{"formula": "solid La(C8H17N2)3 (C8H17N2 has SMILES CC[N-]C(C)=NC(C)(C)C)", "case": "molecular solid, space group: P21/c, formula units per primitive cell: 4, packing: hypothetical, from the Gd analog", "xc": "rev-vdW-DF2", "remark": "this method missed its lab check on differences between like compounds; this functional's sublimation energies depend on the pseudopotentials", "vibrationless sublimation energy Δ_subE at 0 K [kJ mol⁻¹]": 157.1, "ΔH_sub(298 K) estimated as ΔE_static − 2RT [kJ mol⁻¹]": 152.1, "crystal dissociation energy into unrelaxed monomers [kJ mol⁻¹]": 164.6, "negative of the intramolecular strain energy in the crystal [kJ mol⁻¹]": -7.5}
{"formula": "solid C20H34Ge2N4 (SMILES CC[N]1[Ge][N](CC)c2cc3c(cc21)[N](CC(C)(C)C)[Ge][N]3CC(C)(C)C)", "case": "molecular crystal, space group P21/c, 4 formula units per primitive cell", "xc": "rev-vdW-DF2", "remark": "this method missed its lab check on differences between like compounds; this functional's sublimation energies depend on the pseudopotentials", "vibrationless sublimation energy Δ_subE at 0 K [kJ mol⁻¹]": 159.4, "ΔH_sub(298 K) estimated as ΔE_static − 2RT [kJ mol⁻¹]": 154.5, "crystal dissociation energy into unrelaxed monomers [kJ mol⁻¹]": 167.3, "negative of the intramolecular strain energy in the crystal [kJ mol⁻¹]": -7.9}
{"formula": "the sublimation Rh2(C3H3N2)2(CO)4(s) → Rh2(C3H3N2)2(CO)4(g) (C3H3N2 has SMILES c1cn[n-]c1)", "case": "molecular crystal, space group Pnma, 4 formula units per primitive cell", "xc": "PBE0-D4//rev-vdW-DF2", "remark": "the same calculation in rev-vdW-DF2 missed its lab check on differences between like compounds", "vibrationless sublimation energy Δ_subE at 0 K [kJ mol⁻¹]": 107.5, "ΔH_sub(298 K) estimated as ΔE_static − 2RT [kJ mol⁻¹]": 102.6, "van der Waals (D4) contribution to the static-lattice sublimation energy [kJ mol⁻¹]": 126.7}
{"formula": "solid Ti(C14H19)Cl3 (C14H19 has SMILES CC1=C(C)C(C)c2c1c(C)[c-](C)c2C)", "case": "molecules packed in space group P212121, Z(primitive) = 4", "xc": "r2SCAN+rVV10//rev-vdW-DF2", "remark": "the same calculation in rev-vdW-DF2 missed its lab check on differences between like compounds", "vibrationless sublimation energy Δ_subE at 0 K [kJ mol⁻¹]": 128.9, "ΔH_sub(298 K) estimated as ΔE_static − 2RT [kJ mol⁻¹]": 124.0}
{"formula": "solid Ir(C11H18P)(CO) (C11H18P has SMILES CCP(CC)CCc1cc[cH-]c1)", "case": "molecular crystal, space group Pna21, 4 formula units per primitive cell, hypothetical packing copied from the Rh analogue", "xc": "rev-vdW-DF2", "remark": "this method missed its lab check on differences between like compounds; this functional's sublimation energies depend on the pseudopotentials", "vibrationless sublimation energy Δ_subE at 0 K [kJ mol⁻¹]": 120.5, "ΔH_sub(298 K) estimated as ΔE_static − 2RT [kJ mol⁻¹]": 115.5, "crystal dissociation energy into unrelaxed monomers [kJ mol⁻¹]": 130.0, "negative of the intramolecular strain energy in the crystal [kJ mol⁻¹]": -9.5}
{"formula": "solid Al(iPr-amd)3", "case": "molecular crystal, space group R3, 1 formula unit per primitive cell, hypothetical packing copied from the In analogue, an ordered model of a disordered crystal", "xc": "r2SCAN-D4//rev-vdW-DF2", "remark": "the same calculation in rev-vdW-DF2 missed its lab check on differences between like compounds", "vibrationless sublimation energy Δ_subE at 0 K [kJ mol⁻¹]": 126.6, "latent heat of sublimation at 298 K [kJ mol⁻¹]": 123.2, "van der Waals (D4) contribution to the static-lattice sublimation energy [kJ mol⁻¹]": 93.4}
{"formula": "solid In2(C10H22N2O2)(Me)4 (C10H22N2O2 has SMILES CC(C)(C)N([O-])CCN([O-])C(C)(C)C)", "case": "molecular solid, space group: C2/c, formula units per primitive cell: 2, packing: hypothetical, from the Ga analog", "xc": "r2SCAN+rVV10//rev-vdW-DF2", "remark": "the same calculation in rev-vdW-DF2 missed its lab check on differences between like compounds; the real compound may be bridged, and far less volatile", "vibrationless sublimation energy Δ_subE at 0 K [kJ mol⁻¹]": 126.4, "ΔH_sub(298 K) estimated as ΔE_static − 2RT [kJ mol⁻¹]": 121.4}
{"formula": "solid W(C16H20)(Me)2 (C16H20 has SMILES CC(C)(c1ccc[cH-]1)C(C)(C)c1ccc[cH-]1)", "case": "P21/c molecular crystal with 4 formula units in the primitive unit cell", "xc": "rev-vdW-DF2", "remark": "this method missed its lab check on differences between like compounds; this functional's sublimation energies depend on the pseudopotentials", "vibrationless sublimation energy Δ_subE at 0 K [kJ mol⁻¹]": 119.2, "ΔH_sub(298 K) estimated as ΔE_static − 2RT [kJ mol⁻¹]": 114.2, "crystal dissociation energy into unrelaxed monomers [kJ mol⁻¹]": 121.4, "negative of the intramolecular strain energy in the crystal [kJ mol⁻¹]": -2.2}